Computed values

When SnSe2 (trigonal, P-3m1) is measured, the band gap is 0.97 eV. According to HSE12s, SnSe2 (space group I-42d) has a calculated band gap of 2.23 eV.
According to DFT-PBEsol, Sr2AgCuSe4 (space group C2/m, monoclinic) has a calculated band gap of 0.00 eV.
At the DFT-HSE06 level, ordered Mg0.75Zn0.25Se (space group R-3m, rhombohedral) (under 5 GPa) shows a calculated band gap of 1.82 eV.
According to DFT-PBEsol, ZnCdHg3STe4 (space group Cm, monoclinic) has a calculated band gap of 0.00 eV.
According to DFT-r2SCAN, PbSn2ZnSe4 (space group Cm, monoclinic) has a calculated band gap of 1.08 eV.
At the DD-r2SCANH level, K2Ca2BiAs (space group P4mm) (+1.5% biaxial strain in the (001) plane) shows a calculated band gap of 2.20 eV.
According to DFT-HSE06, Si2Al3 (space group R-3m, rhombohedral) (lattice fixed to that of Ga2Al3) has a calculated band gap of 0.00 eV.
According to HISS, HfTiNS (space group P-3m1) has a calculated band gap of 0.00 eV.
According to DFT-PBEsol, LuAsS2 (space group Cm, monoclinic) has a calculated band gap of 1.19 eV.
In experiments on In0.5Al0.5P (alloy, F-43m), the smallest direct gap is 2.61 eV (film, 6e+17 carriers per cm³, p-type cladding layer in laser structure, photoreflectance). According to rSCAN, ordered In0.5Al0.5P (space group P3m1, trigonal) (ε_biax = +3% in the (0001) plane) has a calculated band gap of 1.69 eV.
According to DFT-HSE06, Mo3CP2 (space group R32, rhombohedral) has a calculated band gap of 0.00 eV.
According to TPSS, GaAl2B2P5 (space group R3m, rhombohedral) (lattice fixed to that of GaAl2B2As5) has a calculated band gap of 0.91 eV.
Experimentally, NaNbO3 (Pbcm) has a band gap of 3.26 eV. At the DFT-HSE06 level, ilmenite-type NaNbO3 (space group R-3) shows a calculated band gap of 5.66 eV.
At the DFT-HSE06 level, CsCl2 (space group C2/m, monoclinic) shows a calculated band gap of 4.11 eV.
According to DFT-HSE06, TlInCl3 (space group R3, rhombohedral) has a calculated band gap of 2.68 eV.
According to PBEsol+DMFT, Mg2TiO4 (space group P-3m1) has a calculated band gap of 5.66 eV.
According to DFT-HSE06, CsNaLiF3 (space group I4mm, tetragonal) has a calculated band gap of 8.52 eV.
According to GW (G0W0@r2SCAN), RbTlCu2I4 (space group I222, orthorhombic) has a calculated band gap of 3.82 eV.
According to r2SCAN+rVV10, L12 PtNi3 (ε_biax = +1.5% in the (001) plane) has a calculated band gap of 0.00 eV.
According to DFT-PBEsol, InGaAlAs3 (space group P3m1, trigonal) (uniaxial [0001] strain of -1.5%) has a calculated band gap of 0.24 eV.
At the GAM level, V2Ta3 (space group R-3m, rhombohedral) (lattice fixed to that of V2Mo3) shows a calculated band gap of 0.00 eV.
According to BEEF-vdW, Zr2In (space group P63/mmc, hexagonal) has a calculated band gap of 0.00 eV.
According to DFT-PBEsol, InGa2AlSb4 (space group I-42m) (remark: doubtful: the gap is so narrow that the bands may be crossed or inverted) has a calculated band gap of 0.12 eV.
At the DFT-HSE06 level, BaRh2GaAs (space group I4mm, tetragonal) ((100) in-plane biaxial strain of +1%, no out-of-plane cell relaxation) shows a calculated band gap of 0.00 eV.